- AuScS2 (R-3m, no. 166): DFT (r2SCAN) net spin moment 0.00 Bohr magnetons per atom
- Ag16Sn7TaTe8S16 (P1, no. 1): r2SCAN+rVV10 crystallographic density Dx 5.67 g/cc, energy above the convex hull of competing phases 97 meV atom⁻¹, cohesive energy 3.43 eV atom⁻¹, DOS at the Fermi level 0.00 per eV per atom
- MoPt2-type VPt2 (Immm), (001) surface: DFT (r2SCAN) γ_surf 2.19 J/m^2
- Mn15Ni16Bi (Fm-3m): DFT (r2SCAN) ΔHf -0.22 eV atom⁻¹
- OsSe2 (Pnnm), (100) surface: DFT (r2SCAN) γ_surf 1.41 J/m^2
- PbZn31O16S16 (C2, no. 5): r2SCANh calculated band gap 1.98 eV
- LaYO2(O2) (Cm): PBEsol's harmonic phonons, and in part a learned potential's expansion of a structure that it relaxed and DFT didn't bandgap shift ΔEg due to zero-point motion -1153 meV, band gap shift ΔEg at room temperature with respect to the static-lattice value -1352 meV, Eg temp. coefficient (near 300 K) -1.289 meV/K
- LuY7Cr8Te8O48 (P-1, no. 2): r2SCAN+U modulus of elasticity in shear 81 GPa, elastic modulus (E) 208 GPa